First-principles data

According to PBEsol, transport of a substitutional P atom with an accompanying vacancy on the Rh sublattice along the Σ3 (111)[11̄0] symmetric tilt grain boundary of CsCl-prototype RhAl (remark: not checked against measurements) has a ΔE_seg (reference: same defect in bulk RhAl, negative = segregation favored) of -2.30 eV.